reaction IrO(MeCp)* → Ir(MeCp)* + O* on Ir(211) by optB88-vdW//rev-vdW-DF2 (remark: the same calculation in rev-vdW-DF2 missed its lab check) → reaction barrier measured from the adsorbed reactant 0.34 eV
reaction Ru(dmbd)(CO)3* → Ru(CO)3* + dmbd* on Ru(0001) precovered with 5.0 O per nm², 1.59 nm² cell, dmbd: 2,3-dimethylbutadiene by rev-vdW-DF2 (remark: this method missed its lab check on clean surfaces' barriers; the layer rearranges into a higher form than its reference, and a lower one may exist; a lower path may have been missed; only an estimate, as no saddle converged; further bonds break past the saddle) → reaction barrier measured from the adsorbed reactant 2.18 eV, transition-state energy referenced to the vapour-phase reactant -0.83 eV
surface reaction cyclo[C(CH₃)CH₂CH₂CH₂CHCH](ads) → cyclo[C(CH₃)CH₂CH₂CHCHCH](ads) + H(ads) on Mo(110) by optB88-vdW//rev-vdW-DF2 (remark: the same calculation in rev-vdW-DF2 missed its lab check) → reaction barrier measured from the adsorbed reactant 0.30 eV
reaction Ti(CH3CH(CH3)O)(NH2)* → Ti(CH3CH(CH3)O)(NH)* + H* on N/Ti-terminated TiN(100) by RPBE//rev-vdW-DF2 (remark: the barrier may be too low, as DFT didn't follow the whole path) → reaction barrier measured from the adsorbed reactant 0.84 eV
CH₂CN* fragmentation step giving CH₂* + CN* on a CoAl(110) slab with an Al/Co mixed termination by optB88-vdW//rev-vdW-DF2 (remark: the same calculation in rev-vdW-DF2 missed its lab check) → reaction barrier measured from the adsorbed reactant 1.15 eV
the reaction SiCl2I* → SiClI* + Cl* on Mo/Si-terminated tetragonal MoSi2(110) by optB88-vdW//rev-vdW-DF2 (remark: the same calculation in rev-vdW-DF2 missed its lab check) → reaction barrier measured from the adsorbed reactant 0.07 eV
bond cleavage in Si₂H₆* giving SiH₃SiH₂* + H* on Si-terminated C54-TiSi₂(111) after preadsorption of 10.3 Cl atoms nm⁻², 1.36 nm² surface supercell by RPBE//rev-vdW-DF2 (remark: the surface itself rearranges; the layer rearranges into a lower form than its reference; an adsorbed state may be short-lived; it may split as it lands; the layer has a lower arrangement that the search missed; the barrier may be too high, as the path starts above the reactants' lowest state; counts from the reactant's rearranged layer; the top may be too high, as its layer is in a higher form than the reactant's; may include a further rebuilding of the surface; the reactant is unbound in this method, so this means little) → reaction barrier measured from the adsorbed reactant 2.39 eV
loss of SiCl from cyclo[C(CH₂CH₃)(SiCl)CHCHCHCH](a) to give EtCp(a) + SiCl(a) on CoSi₂ (Si-terminated (111) surface) by optB88-vdW//rev-vdW-DF2 (remark: the same calculation in rev-vdW-DF2 missed its lab check) → reaction barrier measured from the adsorbed reactant 0.87 eV
Co/Si-terminated CoSi(100): SiIOC(CH₃)(CHC(CH₃)(O))* -> acac* + SiI*, acac: acetylacetonate by r2SCAN+rVV10//rev-vdW-DF2 (remark: the same calculation in rev-vdW-DF2 missed its lab check; close to its periodic image, so may depend on the cell's size; the saddle has no imaginary mode on a rigid slab; the barrier may be too low, as DFT didn't follow the whole path; the slab's lower magnetic state isn't used) → reaction barrier measured from the adsorbed reactant 1.04 eV
Al–I bond cleavage in Al(CH₃CH(CH₂)CH₃)2I* to give Al(CH₃CH(CH₂)CH₃)2* and I* on the Al-terminated (110) surface of Al₃Ta by rev-vdW-DF2 (remark: this method missed its lab check; a lower path, on which other bonds change too, may exist) → reaction barrier measured from the adsorbed reactant 0.59 eV, transition-state energy referenced to the vapour-phase reactant -1.11 eV
the reaction MoO2Cl2* → MoOCl2* + O* on Si-terminated Mo5Si3(110) by RPBE//rev-vdW-DF2 (remark: the saddle has no imaginary mode on a rigid slab; the barrier may be too low, as DFT didn't follow the whole path; it probably has a faster way to split) → reaction barrier measured from the adsorbed reactant 0.02 eV, transition-state energy referenced to the vapour-phase reactant -0.68 eV
decomposition of adsorbed RhH(CO) to adsorbed RhH and adsorbed CO on the Rh(111) surface by rev-vdW-DF2 (remark: this method missed its lab check) → reaction barrier measured from the adsorbed reactant 0.27 eV